compound; case; method; remark; result
an O vacancy in amorphous In-Ga-Zn oxide (In:Ga:Zn = 4:2:3); 168-atom sample no. 4; DFT (r2SCAN); "a learned potential made the glass; not checked against measurements; the RPA puts such levels lower in energy"; trap depth below E_C of the (+2/0) level, with the energetically preferred site taken for each charge -0.50 eV
oxygen interstitial in a-InGaZnO4; at a site where it rests at charge 0 as a peroxide ion, with O bonded to Zn at 1.94 Å, In at 2.19 Å, and O bonded to In at 2.16 Å, In at 2.20 Å, In at 2.30 Å; HISS; "a learned potential made the glass; not checked against measurements, and a related check on crystals missed; one site in one model"; "transition level ε(2−/0) measured down from the CBM 1.13 eV; transition level ε(2−/0) measured from the VBM 2.37 eV"
nitrogen incorporated in place of oxygen in an amorphous oxide of In, Ga and Zn in the atomic ratio 2:3:1; at an O site originally bonded to Ga at 1.84 Å, Ga at 1.85 Å, In at 2.16 Å; DFT (r2SCAN); "a learned potential made the glass; not checked against measurements, and a related check on crystals missed; the RPA puts such levels lower in energy; one site in one model"; transition level ε(−/+) measured down from the CBM 1.23 eV
O interstitial in an amorphous In-Ga mixed oxide (In:Ga = 1:1 by moles of metal); at a site where it rests at charge 0 as a peroxide ion, with O bonded to In at 2.17 Å, In at 2.19 Å, and O bonded to Ga at 1.96 Å, Ga at 2.20 Å, In at 2.29 Å; DFT (r2SCAN); "a learned potential made the glass; not checked against measurements, and a related check on crystals missed; the RPA puts such levels lower in energy; one site in one model"; transition level ε(2−/0) measured down from the CBM 0.87 eV
interstitial H in amorphous In-Ga-Zn oxide (In:Ga:Zn = 3:1:1); 168-atom sample no. 7; DD-PBE0; "a learned potential made the glass; not checked against measurements"; "E_c − E(+1/-1) between the ground-state sites of the two charge states (q = -1: hydride only) -0.83 eV; trap depth below E_C of the (+1/-1) level, with the energetically preferred site taken for each charge -0.48 eV"
N_O in amorphous In-Zn oxide (In:Zn = 2:1); at an O site originally bonded to In at 2.09 Å, In at 2.22 Å, In at 2.25 Å, Zn at 2.47 Å; DFT (r2SCAN); "a learned potential made the glass; not checked against measurements, and a related check on crystals missed; the RPA puts such levels lower in energy; one site in one model; includes a lasting rearrangement of the glass"; transition level ε(−/+) measured down from the CBM -0.15 eV
chlorine incorporated in place of oxygen in an amorphous oxide of In, Ga and Zn in the atomic ratio 1:2:1; at an O site originally bonded to Ga at 1.84 Å, Zn at 1.88 Å, Ga at 1.88 Å; HISS; "a learned potential made the glass; not checked against measurements; one site in one model; may include the glass's own relaxation; the ion has left its site, so it's more like an interstitial near a neutral vacancy; includes a lasting rearrangement of the glass"; transition level ε(−/+) measured down from the CBM -0.75 eV
O interstitial in an amorphous In-Ga mixed oxide (In:Ga = 1:2 by moles of metal); at a site where it rests at charge 0 as a peroxide ion, with O bonded to Ga at 2.00 Å, In at 2.27 Å, and O bonded to Ga at 1.91 Å, Ga at 2.02 Å; DFT (r2SCAN); "a learned potential made the glass; not checked against measurements, and a related check on crystals missed; the RPA puts such levels lower in energy; one site in one model"; transition level ε(2−/0) measured down from the CBM 1.09 eV